DFT results

gaseous c-C4H3F5⁻, doublet, much stretched, anion of: 1,1,2,2,3-pentafluorocyclobutane by ωB97X-D3(BJ) (remark: the ion is at best metastable) → minimum Hirshfeld atomic charge q(F) -0.55 e, max. Hirshfeld charge on one F atom -0.10 e, minimum F atomic spin population (Hirshfeld) 0.00, maximum Hirshfeld atomic spin population for F 0.20
gaseous CF3CHO, name: trifluoroacetaldehyde by ωB97X-D3(BJ) → minimum Hirshfeld atomic charge q(F) -0.08 e, max. Hirshfeld charge on one F atom -0.06 e, net Hirshfeld charge on the carbon atom carrying no hydrogen atoms 0.21 e, sum of Hirshfeld atomic charges in the CH group 0.20 e, O Hirshfeld charge -0.19 e